Computed values

HfTi2Nb4P (Cmcm), spin-unpolarized by r²SCAN -> calculated E_g 0.0 eV
Y3B10C4 (Amm2), no spin by r²SCAN -> formation energy -0.4 eV/atom
CoAsS3 (Pnma) by r2SCAN+rVV10 -> O2 uptake by weight in the first reaction step 3.5 %
Zn2(OH)4·5H2O (P1) by r2SCAN+rVV10 -> calculated lowest direct bandgap 4.02 eV